Calculated properties

We ran HSE06 on r2SCAN geometries on an O atom (bonded to 4 In at 2.15 to 2.21 Å) in non-crystalline In-Ga oxide of metal composition In:Ga = 3:1 (pristine structure from quench run 5) (remark: such values missed their lab check; a learned potential made the glass) and found that its ¹⁷O C_Q is -1.73 MHz. We ran r2SCAN+rVV10 on rev-vdW-DF2 geometries on an ordered monolayer of the thiol C2H6S (R-SH → RS* + H*, R = ethyl, H* on a surface anion) on bare AlN(10-10) surface (surface density 2.59 molecules per nm², 2 in each cell) (remark: not checked against measurements) and found that its reaction energy per molecule relative to the uncoated surface and gas-phase molecules (negative = favorable) is -3.30 eV. When Zn on Ga's site next to interstitial Li in β-Ga2O3 (C2/m) (charge +1, spin 1/2, on the Ga site with 4 O at a mean 1.84 Å, about C1 symmetry, nucleus: Zn with 4 O at 1.85 to 2.02 Å and 1 Li at 2.27 Å, part of the defect, 1.92 Å from the atom with the most spin) is calculated with PBEsol on HSE06 geometries, the eQV_zz/h (⁶⁷Zn) is -26.1 MHz and the net unpaired spin inside the atomic Voronoi polyhedron is 0.011 electrons. When the In_6 cluster on α-cristobalite SiO2(101) (2.4 OSiMe3/nm², 2.4 OH/nm²) (lowest total energy among the structures sampled, no cluster-surface reaction) is calculated with rev-vdW-DF2 (remark: the same calculation in r2SCAN+rVV10 missed its lab check; an atom lies within the surface; may include a change of the surface itself; includes the cost of raising sunken adatoms to the surface; rests on an intact structure that is metastable against reacting with the surface), the single-atom removal energy, referenced to an isolated adatom on the surface is 1.74 eV. When HfO2:(Sc,Mo) in the polar Pca2₁ phase, on 12.5% and 6.25% of cation sites respectively (zero external stress, one Hf26Sc4Mo2O64 SQS supercell, one domain, index 1 for the long axis and 3 for the polar axis, pointing along P relative to fluorite) is calculated with HSE06 hybrid DFT (remark: not checked against measurements), the stiffness tensor element c44 is 87 GPa, the stiffness tensor element c55 is 65 GPa and the stiffness tensor element c66 is 111 GPa. We ran HSE06 hybrid DFT on Sc on the Pb site (Sc_{Pb}) in macedonite (O3PbTi) (remark: this method missed its lab check on levels) and found that its PL band width W(300 K) for hole capture by the 0 state is 0.68 eV. When zirconium oxide (ZrO2) (Pca21) (polar orthorhombic cell, lattice parameters b < c < a, shear along [100] on (001), other stresses fully relaxed) is calculated with HSE06 on r2SCAN geometries (remark: the same calculation in r2SCAN missed its lab check; the functionals may not fail in the same way), the ideal shear strength τ_max (estimated at the strain where the r2SCAN stress peaks) is 4.01 GPa. When a Zn atom (bonded to 4 O; 3.95 Å from the defect) at interstitial H (charge -1; as a hydroxyl; nearest metals Zn at 2.5 Å, Zn at 2.6 Å, Zn at 2.7 Å, Zn at 2.8 Å and Zn at 2.9 Å) in non-crystalline Ga-Zn oxide of metal composition Ga:Zn = 1:5 is calculated with LAK on r2SCAN geometries (remark: such values missed their lab check; a learned potential made the glass; metals trap two of the electrons, and in HSE06 such forms are almost never as stable as charge +1; includes a lasting rearrangement of the glass), the ⁶⁷Zn C_Q is 13.9 MHz. When a self-supporting film (orientation (001), thickness 0.61 nm) of palladium silicide (PdSi) (Pnma) (atomic layers: 8, termination: Si on Pd (both surfaces), as-cut outer layer spacing: 0.73 Å) is calculated with r2SCAN meta-GGA (remark: this method missed its lab check on elements' work functions), the work function is 4.64 eV. We ran harmonic transition-state theory on optB88-vdW//rev-vdW-DF2 on the HfH(NH2)Cl2* fragmentation step giving HfHCl2* + NH2* on a HfN(100) slab with an Hf/N mixed termination (remark: the same calculation in rev-vdW-DF2 missed its lab check on barriers) and found that its log10(k1/s⁻¹), forward step, T = 200 °C is -3.3, its log10(k1/s⁻¹), forward step, T = 300 °C is -0.5, its log10(k1/s⁻¹), forward step, T = 400 °C is 1.5 and its log10 of the reverse rate constant in s⁻¹ at 300 °C, per site at unit coverages is 9.9. When the reaction W((CH3)3CN)2(N(CH3)2)2(g) + 9 H2(g) → W(s) + 2 N2(g) + 12 CH4(g) is calculated with optB88-vdW//rev-vdW-DF2 (remark: this method missed its lab check, putting depositions too far uphill), the ΔE_rxn (electronic) is -6.59 eV, the Gibbs reaction energy at 200 °C, all gases at 1 bar each is -9.14 eV, the Gibbs reaction energy at 300 °C, all gases at 1 bar each is -9.82 eV and the Gibbs reaction energy at 400 °C, all gases at 1 bar each is -10.46 eV. When Ru on the Ti site (Ru_{Ti}) in antiferrodistortive O3SrTi (μ_tot(q = -1) = 1 μB, μ_tot(q = -2) = 0 μB) is calculated with HSE06 hybrid DFT (remark: depends on the cell's size; may include a distortion of the host itself), the mass-weighted displacement ΔQ between charge states -1 and -2 is 1.44 amu^½ Å and the maximum displacement of any atom between the q = -1 and q = -2 geometries is 0.06 Å. We ran r2SCAN meta-GGA on tantalum nitride (TaN) (P-62m) (ε structure, uniaxial tensile stress in the [0001] direction) and found that its E (small strain) is 618 GPa. We ran r2SCAN+rVV10 on rev-vdW-DF2 geometries on an ordered monolayer of the alcohol C8H18O (R-OH → RO* + H*, R = octyl, H* on a surface anion) on bare MgO(100) surface (remark: not checked against measurements; a small difference, which magnifies errors; at one density or more, protons moved, so the layer isn't quite the equation's product) and found that its differential reaction energy per molecule from 3.25 to 3.79 molecules/nm² (negative = favorable) is -1.0 eV and its differential reaction energy per molecule from 3.79 to 4.55 molecules/nm² (negative = favorable) is -2.1 eV. We ran rev-vdW-DF2 on an ordered monolayer of the thiol C6HF5S (R-SH → RS* + ½ H2, R = pentafluorophenyl) on clean ruthenium (0001) surface (remark: not checked against measurements; a small difference, which magnifies errors; at one density or more, a ring has leant over, and binds through its carbons) and found that its differential reaction energy per molecule from 2.65 to 3.17 molecules/nm² (negative = favorable) is -1.8 eV and its differential reaction energy per molecule from 3.17 to 3.97 molecules/nm² (negative = favorable) is -1.3 eV. We ran r2SCAN+rVV10 on the band of the symmetric Mo-O stretch of O bonded to Mo and Zn (one mode per cell) at the reacting site after the step O-H* + MoO2Cl2 → O-MoO2Cl* + HCl on hydroxylated wurtzite ZnO(0001) (5.6 bridging OH/nm²) (cell covering 1.1 square nanometres) (remark: such values missed their lab check in r2SCAN+rVV10; the slab has an unscreened polarization field; the product may have lower forms) and found that its harmonic frequency is 848 1/cm and its harmonic band position after H → D exchange is 851 1/cm. We ran PBEsol ΔSCF on r2SCAN+rVV10 geometries on a Cl atom (in Cl3Ti; bonded to Ti, and to Ir of the surface; one of 2 alike) of the adsorbed product of the step TiCl4 → TiCl3* + Cl* on bare Ir(111) surface (at a coverage of 0.98/nm²) (remark: not checked against measurements; the product may have lower forms) and found that its ΔBE(Cl 2p3/2) vs. Cl bonded to Ti in TiCl4(g) (adsorbate-free surface work function Φ added) is -1.73 eV. We ran LAK with a full core hole on r2SCAN geometries on an O atom (neighbours Ga at 1.86 Å (which has 4 O), Zn at 1.92 Å (3 O), In at 2.21 Å (5 O)) in low-density amorphous structure of InGaZnO4 at 4.75 grams per cubic centimetre (non-defective cell, melt-quench realization 8, spectrum broadened by 1 eV, photon energies calibrated using the experimental ZnO peak) (remark: such values missed their lab check; a learned potential made the glass) and found that its O K-edge absorption onset at a cross section of 0.25 Mb is 531.63 eV, its intensity-weighted mean energy of the O K-edge absorption (528–548 eV) is 538.28 eV, its O K-edge XAS peak position (1st of 4 peaks) is 533.0 eV, its O K-edge absorption peak energy (2nd of 4 peaks) is 536.8 eV, its energy of the 3rd of 4 peaks in the O K-edge XAS spectrum is 542.5 eV and its O K-edge XAS peak position (4th of 4 peaks) is 546.2 eV. When a Zn atom (bonded to 4 O; 2.41 Å from the defect) at interstitial H (charge -1; as a hydroxyl; nearest metals Zn at 2.2 Å, In at 2.4 Å, Zn at 2.4 Å, Zn at 2.7 Å and Zn at 3.0 Å) in amorphous phase of In-Ga-Zn-O with 1:1:2 cation stoichiometry is calculated with r2SCAN meta-GGA (remark: such values missed their lab check; a learned potential made the glass; it may ionize in a larger cell; metals trap two of the electrons, and in HSE06 such forms are almost never as stable as charge +1), the ⁶⁷Zn C_Q is 23.4 MHz and the asymmetry parameter of the nuclear quadrupole interaction is 0.24. We ran PBEsol on HSE06 geometries on a Sn–vacancy defect pair (Sn_{Ga}–Vac_{Ga}) in wurtzite GaN (charge 0, spin 1, about Cs symmetry, nucleus: Ga with 4 N at 1.88 to 1.97 Å, 3.86 Å from the atom with the most spin) and found that its ⁶⁹Ga nuclear quadrupole coupling eQV_zz/h is -19.7 MHz and its net unpaired spin inside the atomic Voronoi polyhedron is -0.001 electrons. We ran DD-RSH-CAM on interstitial Ru in Ge4SeS3 (P-1) (an ordered alloy) (remark: a lower state may be missing; less sure for a partly filled d or f shell; a charge may not be stable; this method missed its lab check) and found that its (-2/-1) charge transition level above the VBM is 1.04 eV and its (-2/-1) charge transition level below the CBM is 0.53 eV. We ran PW6B95-D3(BJ)//ωB97X-D3(BJ) on the gas-phase protolysis of bis(ethylene)(cyclopentadienyl)rhodium(I) with PH3 to Rh(C2H4)2(PH2) + CpH (remark: the same calculation in ωB97M-V missed its lab check on transition metals' reaction enthalpies) and found that its ΔrH(298 K) is 112.3 kJ/mol. We ran rev-vdW-DF2 with HSE06 band edges on Rh on the Al site (Rh_{Al}) in B3 AlSb (μi = μi(pure element) for every species) (remark: not checked against measurements) and found that its formation energy with the Fermi level at midgap is 1.85 eV and its lowest-formation-energy charge state at midgap is 0.00 e. When the reaction Hf* + 4 F* + 4 NH3(g) → Hf vacancy + Hf(NH2)4(g) + 4 HF(g) at a top Hf atom (originally bonded to 6 F; already out on the surface, 6.3 Å from its lattice site) on fluorinated (-111) facet of m-HfO2 carrying 18.3 F per square nanometre (rebuilt surface geometry, in-plane cell area 1.31 nm²) is calculated with RPBE//r2SCAN+rVV10 (remark: r2SCAN+rVV10 missed its lab check on which materials etch; the surface has many rebuilt forms, and lower ones may exist; the surface is metastable, as it has a lower form), the ΔE_rxn per atom removed (overall reaction) is 5.93 eV.